Simulation summary

HSE06 on r2SCAN geometries gives an In atom (neighbours O at 2.15, 2.17, 2.17, 2.18, 2.26 and 2.37 Å; nearest metal Zn at 2.96 Å; 7.48 Å from the defect) at an O vacancy holding one H (charge 0; as H on metal; the missing O was bonded to 2 In and 2 Zn; nearest metals In at 2.0 Å, Zn at 2.1 Å, Zn at 2.3 Å, In at 2.6 Å and Zn at 2.7 Å) in amorphous In-Zn mixed oxide with a molar In-to-Zn ratio of 1:3 (remark: a learned potential made the glass; it may ionize in a larger cell; this form is never the stable one in HSE06) a s-projected atomic spin population (PAW sphere) of 0.003 electrons, an atomic p spin population (PAW sphere) of 0.000 electrons and a d spin density integrated over the atom's PAW sphere of 0.000 electrons.
r²SCAN gives a Ga atom (neighbours O at 1.82, 1.88 and 1.98 Å; H at 2.13 Å; nearest metal Ga at 3.06 Å; 1.82 Å from the defect) with the most spin in its sphere at an O vacancy holding one H (charge 0; as H on metal; the missing O was bonded to 1 In and 2 Ga; nearest metals Ga at 1.8 Å, Ga at 1.9 Å, In at 2.5 Å, In at 3.3 Å and Ga at 3.4 Å) in amorphous In-Ga mixed oxide with a molar In-to-Ga ratio of 1:2 (remark: a learned potential made the glass; this form is never the stable one in HSE06) a s-projected atomic spin population (PAW sphere) of 0.116 electrons, an atomic p spin population (PAW sphere) of 0.092 electrons and a d spin density integrated over the atom's PAW sphere of 0.005 electrons.
r²SCAN gives a Zn atom (neighbours O at 1.94 and 2.02 Å; H at 1.58 Å; nearest metal Ga at 2.72 Å; 1.58 Å from the defect) at an O vacancy with one H 2.3 Å away (charge 0; as H on metal; the missing O was bonded to 1 Ga and 2 Zn; the metals nearest to the vacant site are Ga at 1.6 Å, Zn at 2.0 Å, Zn at 2.7 Å, Ga at 3.0 Å and Ga at 3.7 Å) in amorphous InGaZnO4 of low density (5.53 g/cm³) (remark: a learned potential made the glass; the structure isn't a minimum in HSE06; it may ionize in a larger cell; this form is never the stable one in HSE06) a s-projected atomic spin population (PAW sphere) of -0.003 electrons, an atomic p spin population (PAW sphere) of 0.040 electrons and a d spin density integrated over the atom's PAW sphere of 0.026 electrons.
LAK on r2SCAN geometries predicts that an In atom (neighbours O at 2.12, 2.13, 2.14, 2.17 and 2.17 Å; nearest metal Zn at 2.97 Å; 5.96 Å from the defect) at an O vacancy holding one H (charge 0; as H on metal; the missing O was bonded to 1 In and 3 Zn; nearest metals Zn at 1.8 Å, Zn at 2.3 Å, Zn at 2.3 Å, In at 3.1 Å and Zn at 3.6 Å) in amorphous In-Ga-Zn-O (In:Ga:Zn = 2:1:2) (remark: a learned potential made the glass; this form is never the stable one in HSE06) has a s-projected atomic spin population (PAW sphere) of 0.002 electrons, an atomic p spin population (PAW sphere) of 0.002 electrons and a d spin density integrated over the atom's PAW sphere of 0.001 electrons.
LAK on r2SCAN geometries predicts that an O atom (neighbours Ga at 1.84 Å (which has 4 O), Ga at 1.85 Å (3 O), Zn at 1.94 Å (4 O); 5.02 Å from the defect) at an O vacancy holding one H (charge 0; as H on metal; the missing O was bonded to 2 In and 2 Zn; nearest metals Zn at 1.8 Å, In at 2.1 Å, Zn at 2.5 Å, In at 2.5 Å and Zn at 3.7 Å) in amorphous In-Ga-Zn-O (In:Ga:Zn = 3:1:1) (remark: a learned potential made the glass; it may ionize in a larger cell; this form is never the stable one in HSE06) has a s-projected atomic spin population (PAW sphere) of 0.010 electrons and an atomic p spin population (PAW sphere) of 0.044 electrons.
LAK on r2SCAN geometries gives an O atom (neighbours Ga at 1.81 Å (which has 3 O), Ga at 1.82 Å (4 O), Zn at 2.05 Å (5 O); 3.06 Å from the defect) at an O vacancy holding one H (charge 0; as H on metal; the missing O was bonded to 2 Ga and 1 Zn; nearest metals Ga at 1.6 Å, Ga at 1.9 Å, Zn at 2.3 Å, Ga at 3.0 Å and Ga at 3.3 Å) in amorphous Ga-Zn mixed oxide with a molar Ga-to-Zn ratio of 5:1 (remark: a learned potential made the glass; this form is never the stable one in HSE06) a s-projected atomic spin population (PAW sphere) of 0.003 electrons and an atomic p spin population (PAW sphere) of 0.059 electrons.
HSE06 on r2SCAN geometries predicts that a Ga atom (neighbours O at 1.81, 1.82, 1.86 and 1.88 Å; nearest metal Zn at 2.87 Å; 4.73 Å from the defect) at an O vacancy holding one H (charge 0; as H on metal; the missing O was bonded to 1 Ga and 2 Zn; nearest metals Ga at 1.8 Å, Zn at 1.9 Å, Zn at 1.9 Å, Zn at 3.2 Å and Zn at 3.3 Å) in amorphous Ga-Zn mixed oxide with a molar Ga-to-Zn ratio of 1:5 (remark: a learned potential made the glass; it may ionize in a larger cell; this form is never the stable one in HSE06) has a s-projected atomic spin population (PAW sphere) of 0.002 electrons, an atomic p spin population (PAW sphere) of 0.001 electrons and a d spin density integrated over the atom's PAW sphere of 0.001 electrons.
HSE06 on r2SCAN geometries gives an O atom (neighbours Ga at 1.87 Å (which has 5 O), Zn at 1.91 Å (5 O), In at 2.15 Å (4 O); 2.62 Å from the defect) at an O vacancy holding one H (charge 0; as H on metal; the missing O was bonded to 2 In and 1 Ga; nearest metals Ga at 2.0 Å, In at 2.1 Å, In at 2.2 Å, In at 3.2 Å and Zn at 3.3 Å) in amorphous In-Ga-Zn oxide (In:Ga:Zn = 1:2:1) (remark: a learned potential made the glass; it may ionize in a larger cell; this form is never the stable one in HSE06) a s-projected atomic spin population (PAW sphere) of 0.003 electrons and an atomic p spin population (PAW sphere) of 0.024 electrons.
LAK on r2SCAN geometries gives a Ga atom (neighbours O at 1.79, 1.86, 1.90 and 1.91 Å; nearest metal Ga at 3.10 Å; 6.5 Å from the defect) at an O vacancy holding one H (charge 0; as H on metal; the missing O was bonded to 3 Ga; nearest metals Ga at 1.5 Å, Ga at 2.0 Å, Ga at 3.0 Å, Ga at 3.2 Å and Ga at 3.3 Å) in a-Ga2O3 (remark: a learned potential made the glass; this form is never the stable one in HSE06) a s-projected atomic spin population (PAW sphere) of 0.009 electrons, an atomic p spin population (PAW sphere) of 0.009 electrons and a d spin density integrated over the atom's PAW sphere of 0.001 electrons.
LAK on r2SCAN geometries gives an O atom (neighbours Ga at 1.84 Å (which has 4 O), Ga at 1.84 Å (3 O), Ga at 2.06 Å (6 O); 3.72 Å from the defect) at an O vacancy holding one H (charge 0; as H on metal; the missing O was bonded to 1 In and 2 Ga; nearest metals Ga at 2.0 Å, Ga at 2.3 Å, In at 2.4 Å, In at 2.7 Å and In at 3.5 Å) in amorphous In-Ga mixed oxide with a molar In-to-Ga ratio of 1:1 (remark: a learned potential made the glass; this form is never the stable one in HSE06) a s-projected atomic spin population (PAW sphere) of 0.005 electrons and an atomic p spin population (PAW sphere) of 0.079 electrons.
HSE06 on r2SCAN geometries gives an In atom (neighbours O at 2.07, 2.09, 2.09, 2.16 and 2.59 Å; nearest metal Ga at 3.04 Å; 1.97 Å from the defect) at an O vacancy (charge +1; the missing O was bonded to 1 In and 2 Ga; nearest metals Ga at 1.8 Å, In at 2.0 Å, Ga at 2.2 Å, Zn at 3.0 Å and In at 3.2 Å) in amorphous In-Ga-Zn oxide (In:Ga:Zn = 2:3:1) (remark: a learned potential made the glass; this form is never the stable one in HSE06) a s-projected atomic spin population (PAW sphere) of 0.031 electrons, an atomic p spin population (PAW sphere) of 0.036 electrons and a d spin density integrated over the atom's PAW sphere of 0.016 electrons.
LAK on r2SCAN geometries gives an In atom (neighbours O at 2.06, 2.09, 2.13, 2.15 and 2.42 Å; nearest metal In at 3.15 Å; 2.48 Å from the defect) at an O vacancy with one H 3.6 Å away (charge 0; as H on metal; the missing O was bonded to 4 In; the metals nearest to the vacant site are In at 2.0 Å, In at 2.2 Å, In at 2.4 Å, In at 2.5 Å and In at 3.5 Å) in amorphous In-Zn oxide (In:Zn = 5:1) (remark: a learned potential made the glass; it may ionize in a larger cell; this form is never the stable one in HSE06) a s-projected atomic spin population (PAW sphere) of 0.005 electrons, an atomic p spin population (PAW sphere) of -0.002 electrons and a d spin density integrated over the atom's PAW sphere of 0.001 electrons.
LAK on r2SCAN geometries gives an O atom (neighbours Ga at 1.90 Å (which has 3 O), In at 2.12 Å (5 O), In at 2.47 Å (6 O); 3.36 Å from the defect) at an O vacancy holding one H (charge 0; as H on metal; the missing O was bonded to 3 In; nearest metals In at 1.9 Å, In at 2.3 Å, In at 2.8 Å, In at 3.1 Å and Ga at 3.1 Å) in amorphous In-Ga-Zn-O (In:Ga:Zn = 4:1:1) (remark: a learned potential made the glass; the structure isn't a minimum in HSE06; this form is never the stable one in HSE06) a s-projected atomic spin population (PAW sphere) of 0.008 electrons and an atomic p spin population (PAW sphere) of 0.091 electrons.
r²SCAN gives an In atom (neighbours O at 2.06, 2.14, 2.14 and 2.27 Å; H at 1.81 Å; nearest metal Zn at 3.00 Å; 1.81 Å from the defect) at an O vacancy holding one H (charge 0; as H on metal; the missing O was bonded to 3 In; nearest metals In at 2.1 Å, In at 2.2 Å, In at 2.8 Å, In at 3.5 Å and Zn at 3.6 Å) in amorphous In-Zn oxide (In:Zn = 1:5) (remark: a learned potential made the glass; it may ionize in a larger cell; this form is never the stable one in HSE06) a s-projected atomic spin population (PAW sphere) of -0.001 electrons, an atomic p spin population (PAW sphere) of 0.004 electrons and a d spin density integrated over the atom's PAW sphere of 0.003 electrons.
HSE06 on r2SCAN geometries gives a Ga atom (neighbours O at 1.81, 1.82 and 1.86 Å; nearest metal Ga at 2.85 Å; 1.98 Å from the defect) with the most spin in its sphere at an O vacancy with one H 3.4 Å away (charge 0; as H on metal; the missing O was bonded to 2 Ga and 1 Zn; the metals nearest to the vacant site are Ga at 1.3 Å, Ga at 2.0 Å, Zn at 2.6 Å, Zn at 3.1 Å and Zn at 3.4 Å) in amorphous In-Ga-Zn oxide (In:Ga:Zn = 1:1:2) (remark: a learned potential made the glass; this form is never the stable one in HSE06) a s-projected atomic spin population (PAW sphere) of 0.059 electrons, an atomic p spin population (PAW sphere) of 0.099 electrons and a d spin density integrated over the atom's PAW sphere of 0.014 electrons.
HSE06 on r2SCAN geometries gives an H atom (neighbours Zn at 1.65 Å (which has 3 O), In at 1.88 Å (5 O); nearest O at 2.44 and 2.66 Å) at an O vacancy with one H 2.7 Å away (charge 0; as H on metal; the missing O was bonded to 1 In and 3 Zn; the metals nearest to the vacant site are Zn at 1.9 Å, Zn at 2.0 Å, In at 2.2 Å, Zn at 2.2 Å and Zn at 3.1 Å) in amorphous In-Ga-Zn-O (In:Ga:Zn = 5:1:6) (remark: a learned potential made the glass; it may ionize in a larger cell; this form is never the stable one in HSE06) a s-projected atomic spin population (PAW sphere) of 0.006 electrons.
HSE06 on r2SCAN geometries predicts that a Zn atom (neighbours O at 1.97, 1.97, 2.01 and 2.10 Å; nearest metal Ga at 3.11 Å; 3.7 Å from the defect) at an O vacancy with one H 3.9 Å away (charge 0; as H on metal; the missing O was bonded to 2 Ga and 1 Zn; the metals nearest to the vacant site are Zn at 1.4 Å, Ga at 1.9 Å, Ga at 2.3 Å, Zn at 3.1 Å and Zn at 3.7 Å) in amorphous In-Ga-Zn oxide (In:Ga:Zn = 1:3:2) (remark: a learned potential made the glass; this form is never the stable one in HSE06) has a s-projected atomic spin population (PAW sphere) of 0.003 electrons, an atomic p spin population (PAW sphere) of 0.003 electrons and a d spin density integrated over the atom's PAW sphere of 0.002 electrons.
LAK on r2SCAN geometries gives an H atom (neighbours Zn at 1.64 Å (which has 2 O), Zn at 1.82 Å (3 O); nearest O at 2.62 and 2.69 Å) at an O vacancy holding one H (charge 0; as H on metal; the missing O was bonded to 4 Zn; nearest metals Zn at 1.5 Å, Zn at 1.6 Å, Zn at 1.8 Å, Zn at 2.4 Å and Zn at 3.5 Å) in amorphous Ga-Zn oxide (Ga:Zn = 1:2) (remark: a learned potential made the glass; this form is never the stable one in HSE06) a s-projected atomic spin population (PAW sphere) of 0.068 electrons.
LAK on r2SCAN geometries predicts that an H atom (neighbours Ga at 1.62 Å (which has 2 O), In at 2.06 Å (5 O); nearest O at 2.36 and 2.48 Å) at an O vacancy with one H 2.8 Å away (charge 0; as H on metal; the missing O was bonded to 2 In and 1 Ga; the metals nearest to the vacant site are Ga at 1.8 Å, Ga at 2.3 Å, In at 2.4 Å, Zn at 2.5 Å and In at 2.9 Å) in amorphous In-Ga-Zn-O (In:Ga:Zn = 4:2:3) (remark: a learned potential made the glass; it may ionize in a larger cell; this form is never the stable one in HSE06) has a s-projected atomic spin population (PAW sphere) of 0.036 electrons.
r²SCAN predicts that a Ga atom (neighbours O at 1.84, 1.89 and 1.95 Å; nearest metal In at 2.97 Å; 1.75 Å from the defect) with the most spin in its sphere at an O vacancy with one H 2.0 Å away (charge 0; as H on metal; the missing O was bonded to 1 In, 1 Ga and 1 Zn; the metals nearest to the vacant site are Ga at 1.7 Å, In at 2.3 Å, Zn at 2.6 Å, Zn at 2.9 Å and Ga at 3.4 Å) in amorphous In-Ga-Zn-O (In:Ga:Zn = 2:1:1) (remark: a learned potential made the glass; this form is never the stable one in HSE06) has a s-projected atomic spin population (PAW sphere) of 0.131 electrons, an atomic p spin population (PAW sphere) of 0.123 electrons and a d spin density integrated over the atom's PAW sphere of 0.000 electrons.